Compound	Symmetry	Case	observed	Method	Remark	Result
BiNiO4	No. 109	-	-	r²SCAN+U	-	calculated density 7.82 g/cm3; energy above the convex hull of competing phases 97 meV/atom
LiGaAs4	P21/c	-	-	r²SCAN+rVV10	-	incompressibility 39 GPa
InAlSb2	I-42d	-	-	r²SCAN+rVV10	-	formation enthalpy -0.22 eV per atom
Bi2SiO5	Cmc21	-	-	DFT-HSE06	-	theoretical band gap E_g 4.02 eV
Mo2Ta	No. 164	-	-	DFT-r2SCAN	-	formation enthalpy -0.12 eV per atom
Cs2STe2	No. 62	-	-	HSEsol	-	magnetization M 0.00 μB per atom
Ag4Li2Te3	No. 164	-	-	r²SCAN+D4	-	calculated density 6.35 g/cm3
HgSe	P-3m1	-	HgSe (α, F-43m): formation enthalpy -60 kJ/mol (298.15 K, third-law evaluation, gas flow vapour pressure)	rev-vdW-DF2	-	formation enthalpy -0.04 eV per atom
layered antiperovskite I2Na4O	-	-	bulk modulus 52 GPa (tetragonal)	r²SCAN+rVV10	-	incompressibility 26 GPa
Ge2Mn5N14SiZn6	No. 1	-	-	DFT-r2SCAN	-	incompressibility 165 GPa
Sb2Se2Te	No. 160	-	-	DFT-HSE06	-	theoretical minimum direct energy gap 0.65 eV
GaHoSc	No. 62	-	-	DFT-r2SCAN	4f moments left out	magnetization M 0.36 μB per atom
GaO6Sn2V	No. 146	-	-	DFT-r2SCAN	-	calculated density 6.44 g/cm3; energy above the convex hull of competing phases 226 meV/atom; atomisation energy per atom 4.91 eV per atom
AlB2O6Y	No. 148	temperature: 300, grain: 20	-	Boltzmann equation in PBEsol	-	average lattice thermal conductivity at 300 K from the Boltzmann transport equation (PBEsol) 10.35 W/mK; lowest directional κ_L at 300 K from the PBEsol phonon Boltzmann transport equation 8.65 W/mK; PBEsol-BTE phonon thermal conductivity anisotropy factor (maximum/minimum) at T = 300 K 1.29; phonon ⟨Γ/ω⟩ at 300 K (PBEsol, BTE) 1.45 %; κ_C/(κ_P + κ_C) at T = 300 K (PBEsol phonon BTE) 3.63 %; κ_l,avg (300 K, grain size 20 nm, BTE/PBEsol) 4.40 W/mK
Sn4O7	P42/m	-	-	DFT-r2SCAN	-	modulus of elasticity in shear 67 GPa; Young's modulus E 172 GPa
Al2As4GaTl	No. 31	-	-	DFT-HSE06	-	theoretical minimum direct energy gap 1.24 eV
MgPdAs	I4/mmm	(114) surface	-	DFT-PBEsol	-	work function 4.26 eV
GeRu2Zr	No. 225	-	-	DFT-HSE06	-	electron complexity factor (HSE06) 11.1; HSE06 conduction-band effective mass in the light-mass direction 0.86 mₑ; m_e* (HSE06, heaviest direction) 0.86 mₑ; minimum vertical separation between the two lowest conduction bands near the CBM (HSE06) 0.23 eV; assured N_v*K* for electrons (HSE06) 7.6; assured conduction-band density of states effective mass at the HSE06 level 3.05 mₑ
Mg2NiO3	Immm	-	-	r²SCAN+U	-	magnetization M 0.00 μB per atom
CMgN3Sc	No. 160	temperature: 300	-	Boltzmann equation in r²SCAN	-	average lattice thermal conductivity at 300 K (r2SCAN) 14.3 W/mK; lattice thermal conductivity along the least conductive direction at 300 K (BTE, r2SCAN) 10.69 W/mK; anisotropy factor κ_lat(max)/κ_lat(min) at T = 300 K from the BTE with the r2SCAN meta-GGA 1.50; mean phonon Γ/ω at 300 K (r2SCAN BTE) 1.39 %; relative coherence contribution to the lattice thermal conductivity at 300 K (BTE, r2SCAN) 1.72 %
HfN6Ti2Zn3	No. 157	-	-	r²SCANh	without LO-TO splitting	highest phonon wavenumber at q = 0 (without LO–TO splitting) 723 1/cm
(2 0 1) Ir4Li2NiOs surface	No. 25	spin-unpolarized	-	DFT-r2SCAN	-	surface formation energy 2.35 J/m²
Zr12O23	P1	-	-	DFT-r2SCAN	-	magnetization M 0.00 μB per atom
Ag2O12V3YZn2	No. 142	-	-	DFT-r2SCAN	-	V/N 12.0 Å³/atom